Computed values

[PET-MAD-S 1.6 (machine-learned potential)] GaSb-I: energy relative to the Pm-3m phase = -514.2 meV atom⁻¹
[LDA] body-centered cubic Sn (remark: doubtful): energy relative to the Pm-3m phase = -3.30 meV atom⁻¹
[MACE-MPA-0 (machine-learned potential)] AgNbO3 (R3c): energy relative to the Pm-3m phase = -35.33 meV atom⁻¹
[LDA] cubic perovskite BaZrO3, started as Amm2 (remark: doubtful: it includes the strain energy of another functional's geometry): energy relative to the Pm-3m phase = 0.02 meV atom⁻¹
[PBE] orthorhombic BaTiO3: energy relative to the Pm-3m phase = -13.99 meV atom⁻¹
[PBEsol] SrZrO3 (Imma) (remark: doubtful: it includes the strain energy of another functional's geometry): energy relative to the Pm-3m phase = -46.20 meV atom⁻¹
[LDA] LiNbO3 (Pnma) (remark: doubtful: it includes the strain energy of another functional's geometry): energy relative to the Pm-3m phase = -161.2 meV atom⁻¹
[PBE] rhombohedral perovskite LaAlO3 (remark: doubtful: it includes the strain energy of another functional's geometry): energy relative to the Pm-3m phase = -4.49 meV atom⁻¹
[MACE-MPA-0+D3(BJ) (machine-learned potential)] SrTiO3 (P4mm): energy relative to the Pm-3m phase = -0.19 meV atom⁻¹
[PBE] YAlO3 (R-3c) (remark: doubtful: it includes the strain energy of another functional's geometry): energy relative to the Pm-3m phase = -115.5 meV atom⁻¹
[LDA] RbAgF3 (Pm-3m), started as I4/mcm: energy relative to the Pm-3m phase = -1.53 meV atom⁻¹, polycrystalline Poisson's ratio ν (Hill average) = 0.378, longitudinal wave velocity of the polycrystalline aggregate = 4.539 km s⁻¹, polycrystalline transverse sound velocity = 2.009 km s⁻¹, Debye temperature derived from elastic moduli = 271.2 K
[vdW-DF] Pd3Fe (Fm-3m) (remark: doubtful: it includes the strain energy of another functional's geometry): energy relative to the Pm-3m phase = 61.54 meV atom⁻¹
[r²SCAN] cubic perovskite PbHfO3, started as Pmmm: energy relative to the Pm-3m phase = 0.00 meV atom⁻¹
[PET-OMAD-S (machine-learned potential)] CsPbBr3 (Amm2): energy relative to the Pm-3m phase = -17.05 meV atom⁻¹
[PBE+D3(BJ)] CsHgBr3 (P6_3/mmc) (remark: doubtful: it includes the strain energy of another functional's geometry): energy relative to the Pm-3m phase = -9.30 meV atom⁻¹
[LAK] SrHfO3 (P4/mbm) (remark: doubtful: it includes the strain energy of another functional's geometry): energy relative to the Pm-3m phase = -18.02 meV atom⁻¹